KTlMnSnI6 in R3, rhombohedral, on the lattice of TlAgMnSnI6 | TASK | largest spin moment on one atom 4.502 μB
HfAuF6 in Fm-3m, cubic | r2SCAN | density of states within about 0.2 eV of the Fermi level 0.742 states/eV per atom
Pb2Zr3O8 in C2/m | PET-MAD-S 1.6 (machine-learned potential) | volume 16.1 Å³ per atom
SrNbPO2 in P4/mmm | LDA | volume 16.0 Å³ per atom
IrAsTe in Pca21, orthorhombic | optB88-vdW | calculated band gap 0.86 eV
InGa3Sb2As2 in R3m, rhombohedral, at 8 GPa | r2SCAN | bulk modulus 93 GPa
C4H20B4Cl2N2O6 in P-1, at 0.5 GPa | LDA | calculated band gap 3.68 eV
Ga6AlAsSb6 in R3m, at 2 GPa | r2SCAN | volume 27.2 Å³ per atom